Computed values

CsVI6 [C2/m]
functional: PBEsol+SOC
magnetization M: 0.13 μB/atom